Simulation summary

| crystal | symmetry | case | functional | remark | result | measured |
|---|---|---|---|---|---|---|
| Al2GaZn2 | I4/mmm, no. 139 | - | vdW-DF-cx | - | volume 15.9 Å³/atom | - |
| SnS (tin monosulfide) | Ama2, no. 40 | (0 1 0) surface | r²SCAN+rVV10 | - | ionization potential 4.43 eV | SnS (Pnma): ionisation energy 4.71 eV (single crystal, 300 K, XPS) |
| Sc2LiF7 | I-4m2, no. 119 | - | r2SCAN meta-GGA | - | elastic shear modulus 30 GPa; modulus of elasticity 76 GPa | - |
| BaLi2SiTe4 | I-42m, no. 121 | temperature: 300, bands: hse06, doping: 19 | Boltzmann transport at a constant relaxation time (r²SCAN's bands fitted to HSE06's, with spin-orbit coupling) | - | p-type Seebeck coefficient S (10¹⁹ cm⁻³, 300 K, CRTA) 223 μV K⁻¹; conductivity effective mass m*c for 10¹⁹ cm⁻³ p-type doping at 300 K 0.56 m0; Nv*K* (p-type, 10¹⁹ cm⁻³, 300 K) 0.9; p-type PF_max (300 K, τ = 10 fs) 3.0 μW/(cm K²); peak thermoelectric power factor (PF) for holes along the most favourable axis at 300 K with a constant relaxation time of 10 fs 3.5 μW/(cm K²); best-to-worst-axis S²σ ratio at 300 K, at the hole concentration that maximizes the best-axis S²σ 1.8 | - |
| spinel In2MnO4 | - | - | r²SCAN+U | - | density 6.25 g/cm^3; decomposition energy (negative if stable) -6 meV per atom | - |
| Mg4HfN4 | Cmcm | - | r2SCAN meta-GGA | - | bulk modulus B 133 GPa | - |
| RhVB3 | Cmcm, no. 63 | - | r2SCAN meta-GGA | - | volume 8.6 Å³/atom | - |
| AlSI | P213, no. 198 | - | r2SCAN meta-GGA | - | magnetic moment 0.00 μ_B/atom | - |
| Sn4CuPtIr2Ta3Ca | R3m, no. 160 | temperature: 300 | Boltzmann equation in PET-MAD, on a structure that the potential relaxed and DFT didn't | - | proportion of lattice thermal conductivity due to interband phonon tunnelling at 300 K (Boltzmann transport, machine-learned interatomic potential) 1.79 %; fraction of the scattering of heat-carrying phonons arising from four-phonon (4ph) processes at 300 K in a Boltzmann transport calculation with a machine learning interatomic potential (MLIP) 4.5 %; Λ at κ_cum/κL = 0.5 (MLP-based phonon BTE, 300 K) 33.8 nm; 300 K lattice thermal conductivity (LTC) along a from the Peierls–Boltzmann equation using a machine-learned potential 6.34 W/m·K; κL along b at 300 K (BTE, MLIP) 6.34 W/m·K; lattice thermal conductivity κL in the c direction at 300 K from the phonon BTE with a machine learning interatomic potential 2.44 W/m·K | - |
| Pt8Y8O27 | Pmm2, no. 25 | - | r2SCAN meta-GGA | - | density 8.56 g/cm^3; decomposition energy (negative if stable) 43 meV per atom; energy of cohesion 5.83 eV atom⁻¹ | - |
| Na3PSe4 (sodium tetraselenophosphate) | P-421c, no. 114 | (1 1 0) surface | r²SCAN+rVV10 | perhaps lowered by a distortion | surface energy σ 0.38 J/m^2 | - |
| ZrN (zirconium nitride) | R-3m, no. 166 | - | r²SCAN+rVV10 | - | elastic shear modulus 166 GPa; modulus of elasticity 411 GPa | ZrN (NaCl type, Fm-3m): shear modulus 159 GPa; ZrN (fcc, Fm-3m): Young's modulus 510 GPa |